Calculated properties

We ran PBEsol+D3(BJ) on the (110) surface of LaSO (Cmce) (8.1 Å film) and found that its electron affinity (EA) is 1.62 eV.

We ran PBEsol on a neutral Ti vacancy in TiNbSi4 (F222) (36-atom cell, from the pure elements) and found that its defect formation enthalpy ΔH$_f$ is 4.12 eV.

We ran LDA on Mn3VIn2B4 (Cm) (remark: doubtful: it includes the strain energy of another functional's geometry) and found that its enthalpy of mixing ΔH$_{mix}$ from the Cmmm end members Mn$_2$InB$_2$ and V$_2$InB$_2$ is 10.75 meV per atom.

When a free-standing 2D crystal of FeSe (iron monoselenide) is calculated with LDA, the density of states within about 0.4 eV of the Fermi energy is 0.726 states/eV per atom.